First-principles data

[rev-vdW-DF2 on r2SCAN+rVV10 geometries] one W atom on free-standing monolayer h-BN with a single B vacancy whose 3 rim atoms are replaced by O (remark: not checked against measurements; the top is a crossing of two electronic states; a trap on the path costs more to leave; assumes that the spin changes freely): barrier to pass through the sheet from where it lands = 1.74 eV
[DFT (PBEsol)] OH/H-terminated Ge(100)-(2×1) (one of each per dimer, all OH on the same side of the dimer row), band of the rock of CH3 bonded to C (mixed with the rock of CH3 bonded to N; the highest in wavenumber of 3 such; 4 modes per cell) at the reacting site after the step O-H* + Hf(NEtMe)4 → O-Hf(NEtMe)3* + HNEtMe, cell covering 1.3 square nanometres (remark: the product may have lower forms): harmonic wavenumber (intensity-weighted mean) = 1048 cm-1
[ωB97X-D3(BJ)] gaseous GaH2(OH2), name: aquadihydridogallium: Ga-H distance (center to ligand) = 1.596 Å, Ga-O distance = 2.274 Å, H-Ga-H angle = 119 degrees, H-Ga-O angle = 92 degrees
[PBEsol ΔSCF on r2SCAN+rVV10 geometries] adsorbate-free W (110) facet, Cl atom (bonded to Mo, and to W of the surface; one of 2 alike) of intact adsorbed MoCl5, 0.88 nm⁻² coverage (remark: not checked against measurements; may be in another magnetic state; at best metastable, as a reacted form is lower): core-level Cl 2p3/2 binding-energy shift (relative to Cl bonded to H in gaseous HCl, after adding the adsorbate-free surface's work function) = -3.72 eV
[rev-vdW-DF2] single substitutional Mo impurity in the surface plane of Ru(0001): height of Mo above the clean surface's top atoms = 0.02 Å, displacement of Mo from the lattice site = 0.02 Å, distance from Mo to the nearest Ru = 2.59 Å, Bader charge of Mo = 0.64 e, largest displacement of a host atom = 0.02 Å
[ωB97M-V//ωB97X-D3(BJ)] the gas-phase dissociative electron attachment e⁻ + GaOCl → GaCl⁻ + O (remark: not checked against measurements): thermochemical threshold energy at 0 K = 2.73 eV
[CCSD(T)//ωB97X-D3(BJ)] reaction Nb(OH)4(g) + e⁻ → Nb(OH)3⁺(g) + OH(g) + 2e⁻ (remark: not checked against measurements): thermochemical threshold energy at 0 K = 10.76 eV
[LAK on r2SCAN geometries] a-InGaZnO4 model prepared by cooling at 270 K/ps, In atom (bonded to 5 O; 3.87 Å from the defect) at an O vacancy holding two H (charge 0; as two H on metals; the missing O was bonded to 2 In, 1 Ga and 1 Zn; nearest metals Ga at 1.8 Å, In at 2.2 Å, In at 2.3 Å, Zn at 2.3 Å and In at 3.6 Å) (remark: such values missed their lab check, which had only other elements; a learned potential made the glass): quadrupole coupling C_Q of ¹¹⁵In = -239 MHz
[BEEF-vdW on rescaled rev-vdW-DF2 geometries] I substituting for one Si atom in the top layer of the Ni/Si-terminated NiSi(111) surface, cell edges b₀ < a₀ < c₀, I sits off the site in the optimized structure (remark: the same calculation in rev-vdW-DF2 missed its lab check on pure metals): substitution energy (I taken from gaseous HI minus ½ H2, Si returned to solid Si) = -0.43 eV, segregation energy (from the like site 4.9 Å deep, negative if this site is favored) = -3.93 eV
[optB88-vdW//rev-vdW-DF2] the reaction CH3C* → CH3* + C* on Si-terminated Mo3Si(110) (remark: not checked against measurements): reaction energy (each species adsorbed separately) = 0.77 eV
[DFT (r2SCAN)] Si-for-Ti substitution in amorphous Ti47N33O20, mean across local environments, one per site (remark: not checked against measurements; a learned potential made the glass; sites were chosen for an easy hop of the host's atom): barrier to hop into a neighbouring Ti vacancy = 0.74 eV
[DFT (PBEsol)] perovskite BaTiO3, (111) film at -2% biaxial strain, space group R3m, pseudocubic axes a ≤ b ≤ c, single domain at 0 K and fixed strain (remark: the same calculation in r2SCAN+rVV10 missed its lab check; the cell is polar, so this may be a frozen ferroelectric's response; r2SCAN+rVV10 missed a lab check of how strain shifts anatase's soft mode): polarization induced by 1 MV/cm (normal to the film, in the softer sense) = 5.86 μC/cm², energy density stored at 1 MV/cm (normal to the film, in the softer sense) = 3.17 J/cm³